Calculated properties

Task: estimate the r²SCAN result for a tungsten interstitial defect in baddeleyite-type hafnium(IV) oxide (total magnetic moment 0 μB for q = 0 and 1 μB for q = -1) (remark: the spin is unsure; a lower electronic state was found; such energies were too low in their lab check).
Answer: vertical optical ionization energy, electron to the conduction band, initial charge state -1 1.34 eV

Q: What does r²SCAN give for an O-vacancy defect with H and F added, near the a-HfO₂/a-SiO₂ heterointerface (z = 0.3 Å into amorphous HfO₂, with z = 0 at interface 1) (remark: one site in one model; a lower structure may be missing; not checked against measurements)?
A: The passivation energy relative to H₂ and F₂ molecular reservoirs (negative = exothermic), E_F at midgap of amorphous HfO₂ is -4.97 eV and the passivation energy ΔE_pass with HF as reactant (negative = exothermic), E_F at midgap of amorphous HfO₂ is -2.15 eV.

Q: What does r2SCAN+rVV10 give for a gain peak (mostly the symmetric B-H stretch of BH2 bonded to Ge) in the infrared difference spectrum (after less before, reacting groups only, field normal to the surface, 20 cm-1 line width) of the step BH3(g) → BH2* + H* (at two bonded surface atoms (bare Ge and bare Ge)) on otherwise H-covered Si(110) (1.3 nm² cell) (remark: not checked against measurements; the product may have lower forms)?
A: The IR intensity gain per cell, expressed as a single line of equal peak height is 33 km/mol.

Q: What does PBE0-D3(BJ)/SMD//B3LYP-D4 give for the wet-etch reaction in which aqueous F⁻ breaks the Si-Si bond of silicon modeled as a Si(OH)₃-SiH(SiH₃)₂ cluster (explicit solvation by 3 further H2O, 1 mol dm⁻³ etchant, by an associative mechanism) (remark: this method missed its lab check)?
A: The Gibbs free energy of the product complex relative to the separated reactants at 25 °C is -56.0 kJ/mol.

Task: estimate the PBEsol on r2SCAN geometries result for beryllium diffusing by the vacancy mechanism in scandium trialuminide (Al₃Sc) (Pm-3m, No. 221) (on the Al sublattice, in a pair with one Al vacancy) (remark: not checked against measurements).
Answer: solute–vacancy binding energy (positive = attractive) -0.05 eV

Task: estimate the one-shot HSE06 on r2SCAN+rVV10 orbitals and geometries result for an m-ZrO₂ (001) slab in vacuum (P21/c, 6 cation layers) (2×1 cell with bare faces: 1 Ce substituted for Zr, 54 Å² cell, dopant layer = outermost cation layer) (remark: not checked against measurements; the k-mesh can miss a band edge).
Answer: ionization energy (IE) on the side nearer the dopant atoms 8.33 eV, VBM depth below the far-side vacuum level 8.86 eV, depth of the conduction band minimum below the vacuum level of the face near the dopants 3.52 eV, electron affinity (EA) at the face farther from the dopants 4.05 eV and calculated energy band gap (counting any surface states) 4.81 eV

Q: What does rev-vdW-DF2 give for an ordered monolayer of the phosphonic acid C6H7O3P (R-PO(OH)2 → RPO3H* + ½ H2, R = phenyl) on bare θ-TaN(0001), ending in Ta (remark: this kind of calculation missed its lab check; at one density or more, a packing with broken molecules is lower, so the layer may not last; at one density or more, not every molecule is bonded to the surface; at one density or more, a ring has leant over, and binds through its carbons; at one density or more, a proton has passed between the heads, so the equation gives their average form; at one density or more, a packing that reacted further is lower, so the layer may not last)?
A: The optimal packing density among 3.36, 3.84 and 4.48 (lowest energy per molecule) is 3.84 molecules/nm².

Task: estimate the LAK ΔSCF on r2SCAN geometries result for a Zn atom (with a share of the trapped electrons; neighbours O at 1.86 and 2.01 Å; H at 2.00 Å; nearest metal In at 2.57 Å; 2.0 Å from the defect) at an O vacancy holding one H (charge -1; as H on metal; the missing O was bonded to 1 In and 3 Zn; nearest metals Zn at 1.7 Å, Zn at 1.9 Å, Zn at 2.0 Å, In at 2.4 Å and Zn at 3.6 Å) in amorphous In-Ga-Zn oxide (In:Ga:Zn = 1:1:4) (remark: not checked against measurements; a learned potential made the glass; it may ionize in a larger cell; metals trap two of the electrons, and in HSE06 such forms are almost never as stable as charge +1; includes a lasting rearrangement of the glass; without the cell's charged background, about 0.2 eV higher per unit of positive charge).
Answer: Zn 2p chemical shift in binding energy, referenced to the average of all Zn sites in the defect-free film 0.09 eV

Q: What does r2SCAN+rVV10 give for SiH2Cl2 adsorbed on bare GaSb(110) (coverage 0.63 per nm², intact) (remark: at best metastable, as a reacted form is lower in r2SCAN+rVV10)?
A: The Bader charge on the adsorbate (net, positive for electron loss) is -0.05 e and the adsorption-induced vacuum level shift is -0.10 eV.

Q: What does a collision-limit estimate on ωB97M(2)//PBE0-D3(BJ) give for the gas-phase reaction AlMeCl2(OMe2) → AlMeCl2 + Me2O (remark: not checked against measurements)?
A: The log10 of the upper-bound first-order rate constant (s⁻¹) in the high-pressure limit at 200 °C is 5.7, the log10 of the upper-bound first-order rate constant (s⁻¹) in the high-pressure limit at 300 °C is 7.9 and the log10 of the upper-bound first-order rate constant (s⁻¹) in the high-pressure limit at 400 °C is 9.4.

Q: What does r2SCAN+rVV10 give for the band of the C-C stretch of CH bonded to two C and Ru (mixed with the bend of CH bonded to two C and Ru; the highest in wavenumber of 4 such; 2 modes per cell) at the reacting site after the step RuCp2 → Ru(C5H5)* + C5H5* on Ru(0001), with a quarter layer of O in hcp hollows (2×2) (1.0 nm² cell) (remark: not checked against measurements; the product may have lower forms)?
A: The out-of-plane IR intensity per cell is 0.1 km/mol.

Task: estimate the HSE06 on r2SCAN geometries result for a Ga atom (bonded to 6 O; 3.11 Å from the defect) at interstitial H (charge -1; as a hydroxyl; nearest metals Ga at 2.5 Å, Ga at 2.5 Å, Ga at 2.8 Å, Ga at 2.9 Å and Ga at 3.1 Å) in amorphous Ga₂O₃ (a-Ga₂O₃) (remark: such values missed their lab check; a learned potential made the glass; metals trap two of the electrons).
Answer: ⁷¹Ga NMR quadrupolar coupling parameter C_Q 19.7 MHz

Task: estimate the rev-vdW-DF2 result for the reaction Ir(cod)(Cp)* → Ir(cyclo[CCHCHCHCH])(cod)* + H* on Ir(211) precovered with 7.7 NH per nm² (1.82 nm² cell, cod: 1,5-cyclooctadiene) (remark: this method missed its lab check on clean surfaces' barriers; any barrier to entering the layer is left out).
Answer: E_a,app (from the gas-phase reactant) -0.19 eV

Task: estimate the PBEsol ΔSCF on r2SCAN geometries result for a nitrogen–fluorine defect pair (N_O–F_O) in B1 magnesium monoxide (charge 0, atom: Mg with 1 N at 2.04 Å, 4 O at 2.04 to 2.13 Å and 1 F at 2.28 Å, 2.0 Å from the defect) (remark: such values missed their lab check, which had only other elements; the frozen core may make Mg's shifts 10 to 20% too large).
Answer: ΔE_B(Mg 2p) relative to the perfect crystal -0.30 eV

Task: estimate the ωB97M-V//ωB97X-D3(BJ) result for the gas-phase adduct of Nb(CH₃)₃Cl₂ with SiH₃N(CH₃)₂ preceding ligand exchange to Nb(N(CH₃)₂)(CH₃)₂Cl₂ and SiH₃CH₃ (singlet state) (remark: not checked against measurements).
Answer: relative enthalpy at 298 K (vs. separated reactants) -16.8 kJ/mol

Task: estimate the ωB97M-V//ωB97X-D3(BJ) result for the gas-phase abstraction Ru(PhEt)(chd) + F → Ru(cyclo[C(CHCH3)CHCHCHCHCH])(chd) + HF (PhEt: ethylbenzene, chd: 1,3-cyclohexadiene) (remark: this method missed its lab check on transition metals' reaction enthalpies).
Answer: enthalpy change from reactants to products at 298 K -182.2 kJ/mol, ΔG_r at 1 bar and 100 °C -190.9 kJ/mol, ΔG_r at 1 bar and 200 °C -193.5 kJ/mol, ΔG_r at 1 bar and 300 °C -196.3 kJ/mol and ΔG_r at 1 bar and 400 °C -199.2 kJ/mol

Q: What does a collision-limit estimate on PBE0-D3(BJ) give for the gas-phase reaction Cu(hfac)(PH3) → Cu(hfac) + PH3 (hfac: hexafluoroacetylacetonato) (remark: not checked against measurements)?
A: The log10 of the upper-bound first-order rate constant (s⁻¹) in the high-pressure limit at 200 °C is 0.3, the log10 of the upper-bound first-order rate constant (s⁻¹) in the high-pressure limit at 300 °C is 3.3 and the log10 of the upper-bound first-order rate constant (s⁻¹) in the high-pressure limit at 400 °C is 5.3.

Task: estimate the r2SCAN+rVV10 result for a cluster of 2 Bi atoms on Mo(110) precovered with 0.5 ML of O at threefold sites in a (2×1) pattern (lowest total energy among the structures sampled, no cluster-surface reaction) (remark: this method missed its lab check).
Answer: binding energy per atom relative to isolated adatoms (positive = bound) -0.03 eV, binding energy of one atom to the rest of the adsorbed cluster, relative to an isolated adatom (positive if bound) -0.06 eV and E_b/n relative to isolated gas-phase atoms (positive = bound) 2.88 eV

Task: estimate the HSE result for a Ga vacancy near the interface of a SiO₂ layer on a GaN(1-100) substrate (3.4 Å into the GaN from interface 2, site bonded to 4 N) (remark: one site in one model; a metastable level; a broken-symmetry spin state; this method missed its lab check).
Answer: position of the vertical +1 → 0 level above the top of the valence band of GaN 1.14 eV, Franck-Condon shift in the final state of the +1 → 0 charge transition 0.40 eV, position of the vertical 0 → +1 level above the top of the valence band of GaN 0.35 eV, Franck-Condon shift in the final state of the 0 → +1 charge transition 0.39 eV and mass-weighted distortion ΔQ (+1/0) 1.8 amu^½ Å

Task: estimate the harmonic transition-state theory on r2SCAN+rVV10//rev-vdW-DF2 result for the elementary step CH₃CH(CH₃)NH₂* → CH₃CH(CH₃)NH* + H* on the Al/Cu-terminated θ-CuAl₂(101) surface (remark: the same calculation in rev-vdW-DF2 missed its lab check on barriers).
Answer: log10 k_f(200 °C) in s⁻¹ 2.9, log10 k_f(300 °C) in s⁻¹ 4.7, log10 k_f(400 °C) in s⁻¹ 5.9, base-10 logarithm of the per-site reverse rate constant in s⁻¹ at 300 °C and unit coverages 0.1 and log10 of the reaction probability per gas-surface collision at 300 °C -1.0

Q: What does r2SCAN+rVV10 give for one Bi adatom at the A step of Pd(111), the step with a square microfacet (remark: this method missed its lab check on barriers; the slab's magnetism may be an artefact)?
A: The hop barrier on the terrace at the top of the step is 0.107 eV, the barrier to adatom hopping along the ascending step edge, on the lower terrace side is 0.392 eV, the downhill hopping barrier across the step, from the upper edge is 0.819 eV, the Ehrlich–Schwoebel barrier for hopping (step-descent saddle energy minus terrace saddle energy) is 0.869 eV, the step-descent barrier by exchange, from the upper step edge is 0.247 eV and the ES barrier for descent by exchange, E_saddle(step) − E_saddle(terrace) is 0.297 eV.

Q: What does r2SCAN+rVV10 give for the etch step (*N)2Si(OH)2 + H2O(g) → (*N)Si(OH)3 + *NH (H2O breaking the Si-N back bond, with a neighbouring group of the surface as the proton's relay; once the site has reacted with 1 H2O) on β-Si3N4(10-10) with 4.5 NH2 and 4.5 NH per nm² (1.32 nm² cell)?
A: The Si–O distance of the newly created bond at the product geometry is 1.61 angstrom, the d(N–H), shorter of the two new bonds, product is 1.01 angstrom and the equilibrium length of the longer new N-H bond in the product is 1.02 angstrom.

Q: What does harmonic transition-state theory on optB88-vdW//rev-vdW-DF2 give for BCl₃(ads) → BCl₂(ads) + Cl(ads) on the Rh(100) surface (remark: the same calculation in rev-vdW-DF2 missed its lab check on barriers)?
A: The log10 k_f(200 °C) in s⁻¹ is 13.0, the log10 k_f(300 °C) in s⁻¹ is 13.0, the log10 k_f(400 °C) in s⁻¹ is 13.0, the base-10 logarithm of the per-site reverse rate constant in s⁻¹ at 300 °C and unit coverages is 3.9 and the log10 of the reaction probability per gas-surface collision at 300 °C is 0.0.

Task: estimate the LAK on r2SCAN geometries result for InAlP2 (P-4m2) with Te on 1.56% of the P sites (3.4×10²⁰ cm⁻³) (ordered alloy, periodic array of neutral dopants, at the undoped r2SCAN lattice, no spin-orbit coupling) (remark: not checked against measurements).
Answer: valence-band shift ΔE_v relative to the undoped crystal, aligned at the host cores -0.018 eV, unfolded spectral weight of the valence band maximum 99 %, Te share of the VB edge 1.2 %, CBM energy of the doped crystal relative to the pristine CBM, after alignment at the host cores -0.039 eV, retained spectral weight at the conduction band minimum (CBM) 96 % and fraction of the conduction band edge state on tellurium 1.3 %

Task: estimate the r2SCAN-D4/SMD//B3LYP-D4 result for the formation of NH₃ and P(O)(OH)₂(OGeF₃) from H₃PO₄ and GeF₃(NH₂) in aqueous solution (in pure water, 1 M undissociated molecules, continuum solvation only) (remark: checked against only a few measurements).
Answer: Gibbs free energy of reaction at 25 °C 21.4 kJ/mol

Q: What does r2SCAN+rVV10 give for a metal-ferroelectric-metal stack of (001)-oriented Pca2_1 Hf₀.₅Zr₀.₅O₂ and Si-terminated CoSi₂(001) at zero bias (8 cation planes thick, ordered alloy, fluorite-type CoSi2 strained to fit the film, abrupt single-domain model, polarization counted from cubic fluorite, with 1/2 O removed and 1/2 N added for each outermost cation at its top interface, polarized toward the top interface, planes counted from the interface that the polarization points away from) (remark: not checked against measurements; the electrode is strained by up to 5.1%)?
A: The Fermi-level density of states of cation layer 7 is 0.0038 per eV per cation and the Fermi-level density of states of cation layer 8 is 0.090 per eV per cation.

Q: What does PW6B95-D3(BJ)//ωB97X-D3(BJ) give for the gas-phase reaction HfFI₃ + HF → HfF₂I₂ + HI (remark: the same calculation in ωB97M-V missed its lab check on activation energies)?
A: The activation enthalpy ΔH‡ at 298 K for the singlet pathway from isolated reactants is 2.0 kJ/mol.

Q: What does LAK on r2SCAN geometries give for a Ga atom (bonded to 5 O; to 4 O without the defect; 3.48 Å from the defect) at an O vacancy (charge 0; the missing O was bonded to 4 Zn; nearest metals Zn at 1.6 Å, Zn at 1.6 Å, Zn at 1.7 Å, Zn at 2.1 Å and Ga at 3.5 Å) in amorphous oxide with a metal composition of In:Ga:Zn = 5:1:6 (remark: such values missed their lab check; a learned potential made the glass; the sign means little, as η is near 1)?
A: The ⁷¹Ga NMR quadrupolar coupling parameter C_Q is 13.7 MHz.

Task: estimate the r2SCAN on r2SCAN+rVV10 geometries result for the reaction Si-O + H2 → Si-H + H-O of one molecule with one Si-O bond in non-crystalline MgSiO₃ (at a 1.68 Å scissile bond chosen as representative, where the attacked silicon has 4 O ligands and the leaving oxygen binds 2 Si and 1 Mg at 90° and 154° to the bond) (remark: the same calculation in r2SCAN+rVV10 missed its lab check on reaction energies; a learned potential made the glass; other bonds change too; the search is unsure in glasses with a metal).
Answer: reaction energy relative to the gas-phase molecule and the pristine glass (negative = exothermic) 1.72 eV

Task: estimate the r2SCAN+rVV10 result for the etch step (*Ge)2(*GeH)GeF + HF(g) → (*Ge)2GeF2 + *GeH2 (HF breaking the Ge-Ge dimer bond) on H-terminated Ge(100)-(2×1) (one H per dimer atom) (1.28 nm² surface cell) (remark: not checked against measurements).
Answer: adsorption energy ΔE_ads of the unreacted species (more negative = more strongly bound) -0.56 eV

Task: estimate the PBEsol ΔSCF on r2SCAN+rVV10 geometries result for an N atom (in C7H12HfNO; bonded to 2 C and Hf; accepting an H bond from O) of the adsorbed product of the step O-Hf(C5H5)(NMe2)2* + H2O → O-Hf(C5H5)(NMe2)(OH)* + HNMe2 (earlier: HfCp(NMe2)3 binds at O-H and loses NMe2 as HNMe2) on amorphous Ta₂O₅ with a surface OH density of 4.7 nm⁻² (surface concentration Γ = 0.79 nm⁻²) (remark: its lab check passed, but had no case like this; one small patch, and a learned potential made the glass; the surface is metastable, as it has a lower form; the product may have lower forms).
Answer: N 1s binding energy (referenced to the vacuum level of the adsorbate-free surface, calibrated to one measured line) 402.97 eV

Task: estimate the HSE result for a Ga vacancy near the interface of HfO2 on GaN(0001) (6.1 Å into the GaN from interface 1, the Ga face, (0001), of GaN against HfO2, at a site bonded to 4 N, Fermi level at the VBM of GaN, against α-Ga) (remark: one site in one model; a hybrid's energy for a metal is a doubtful reference; not checked against measurements).
Answer: E^f (q = 0) 7.84 eV, E^f (q = -1) 9.19 eV and E^f (q = -2) 10.92 eV